Calculations on the (100) TiSiSb surface (No. 129) (7.2 Å thick film) with DFT (PBEsol) yield a γ_surf of 1.6 J/m².
Calculations on a neutral O interstitial in Pt4CuAl7 (R3m) (48-atom cell, from the pure elements) with AM05 (remark: doubtful: it includes the strain energy of another functional's geometry) yield a formation energy E_f of -1.5 eV.
Calculations on neutral Vac_Ag (next to 5 Ag and 7 Pd) in Pd₇Ag₅ (No. 25) (cell size N_atoms = 36) with hybrid DFT (HSE06) yield an electronic DOS in a window of about ±0.4 eV centered on the Fermi energy of 0.546 states/eV per atom.
With HSEsol, we obtain for the (110) Pt₅Cu surface (No. 12) (10.7 Å thick film) an electron work function of 5.3 eV.
With DFT (r2SCAN), we obtain for InPd₂SnBi (No. 12) an average nearest-neighbor distance around Sn (CN = 9) of 3.050 Å.
Calculations on ScSbTe3 (Pnma) with hybrid DFT (HSE06) yield a calculated lowest direct bandgap of 1.188 eV.
With hybrid DFT (HSE06), we obtain for the (110) TiPtAu surface (No. 107) (11.8 Å thick film) (remark: doubtful: it includes the strain energy of another functional's geometry) a γ_surf of 1.6 J/m².
Calculations on the (110) surface of CrFe2Al (P4/mmm) (7.8 Å film) with SevenNet-l3i5 (machine-learned potential) yield a γ_surf of 2.0 J/m².